DFT results

a single Ag adatom on monolayer h-BN under 3% of biaxial tension by HSE06+D3(BJ)//r2SCAN+rVV10 (remark: the same calculation in r2SCAN+rVV10 missed its lab check on metal adatoms) => adsorption energy from the free atom (negative if bound) -0.216 eV
VSi2 [P6222], P on Si's site near Si on V's site by RPBE + defect scattering theory (remark: not checked against measurements; only the initial slope, as a whole at.% may add far less) => residual resistivity in the dilute limit (averaged over directions) 63.1 μΩ cm per at.%